triclinic HfTeSe2S2 in P-1, No. 2
functional: LDA
volume: 23.6 Å^3/atom

scheelite SrWO4 in I4_1/a, No. 88
functional: GGA-PBEsol
volume: 14.4 Å^3/atom

rhombohedral CaHgSe2 in R-3m, No. 166
functional: GGA-PBEsol
volume: 24.4 Å^3/atom

monoclinic CuSn2 in C2/m, No. 12
functional: PET-MAD-S 1.6 (machine-learned potential)
volume: 20.7 Å^3/atom

orthorhombic CaMgSeS in Amm2, No. 38, ε_[010] = -1.2%, uniaxial
functional: r²SCAN
volume: 23.7 Å^3/atom

cubic IrRhZnAl in F-43m, No. 216, under biaxial strain of -2.4% in the (110) plane
functional: HSEsol+SOC
volume: 12.6 Å^3/atom

rhombohedral Sn5S2Se2Te in R3m, No. 160
functional: r²SCAN
volume: 27.7 Å^3/atom

orthorhombic Hf2NbRh6Zn3 in Immm, No. 71, ε_[010] = -2.25%, uniaxial
functional: HSEsol
volume: 14.5 Å^3/atom

rhombohedral BiSb in R3m, No. 160
functional: HSE
volume: 33.6 Å^3/atom

AlPb in P4/mmm
functional: EAM (force field)
volume: 24.6 Å^3/atom

orthorhombic Sr2SiO4 in Fddd, No. 70
functional: LDA
volume: 14.5 Å^3/atom

Hf2Zr2CN3 in Pmm2
functional: r²SCAN
volume: 12.1 Å^3/atom

cubic Fe3PdO in Pm-3m, No. 221
functional: SCAN
volume: 11.7 Å^3/atom

trigonal Y2ZrAg3 in P-3m1, No. 164
functional: r²SCAN
volume: 22.5 Å^3/atom

trigonal In5AlN6 in P31m, No. 157
functional: PET-OMat-S (machine-learned potential)
volume: 15.0 Å^3/atom

Al3P2As in P3m1, at 3 GPa
functional: PET-OMat-S (machine-learned potential)
volume: 21.0 Å^3/atom